Calculated properties

| Crystal | Space group | Case | Method | Result |
|---|---|---|---|---|
| SrGa2 | P6/mmm | - | PBEsol | volume 25 Å³/atom |
| SnNiRhMn | F4̄3m, #216 | - | r²SCAN | calculated band gap 0.0 eV |
| diamond cubic Sn | - | (001) biaxial strain, ε = -0.75% | GFN1-xTB (tight binding) | energy relative to the unstrained cell 0.716 meV/atom; mean in-plane stress, positive in tension -0.441 GPa |
| TaNbO4 | Cmmm | at 3 GPa | SevenNet-0 (machine-learned potential) | volume 12 Å³/atom |